## V2InYO8 in I-4, no. 82, neutral missing vanadium atom (Va_V) (site 1 of 2), periodic cell with 24 atoms
DFT (PBEsol) results
theoretical energy of the lowest unoccupied state relative to the highest occupied state: 0.000 eV

## MoWS3Se in Cm, no. 8, Fe replacing Mo (Fe_Mo) (next to 5 S and 1 Se), substituted fraction x = 1/4
rev-vdW-DF2 results
theoretical energy of the lowest unoccupied state relative to the highest occupied state: 0.019 eV

## CuPt-ordered In2PAs in R3m, neutral In vacancy (next to 3 As and 1 P), 28-atom cell
DFT (PBEsol) results
theoretical energy of the lowest unoccupied state relative to the highest occupied state: 0.000 eV

## ScNaO2 in I41/amd, no. 141, Zr replacing Sc (Zr_Sc), substituted fraction x = 1/8
B3LYP results
theoretical energy of the lowest unoccupied state relative to the highest occupied state: 0.000 eV

## ZrHfCa2S6 in R3, no. 146, P replacing S (P_S) (site 2 of 2), substituted fraction x = 1/18
PBE0@PBE results
theoretical energy of the lowest unoccupied state relative to the highest occupied state: 1.787 eV
net spin magnetization integrated over the cell: 1 μB
maximum local spin moment: 0.246 μB

## SnHfS2Se2 in C2, no. 5, Al replacing Sn (Al_Sn), substituted fraction x = 1/5
HSE06@PBE results
theoretical energy of the lowest unoccupied state relative to the highest occupied state: 1.301 eV
net spin magnetization integrated over the cell: 1 μB
maximum local spin moment: 0.189 μB

## In2AlN3 in P3m1, neutral F interstitial, 36-atom cell
DFT (PBEsol) results
remark: doubtful: the moment doesn't fit the electron count, so bands are partly filled on this k-mesh
theoretical energy of the lowest unoccupied state relative to the highest occupied state: 0.000 eV

## YSc2InN4 in Pmm2, C substituting for N (site 1 of 4), under +2% of biaxial strain in the (001) plane (on the ordered crystal's own axes), 25% C
vdW-DF-cx results
theoretical energy of the lowest unoccupied state relative to the highest occupied state: 0.000 eV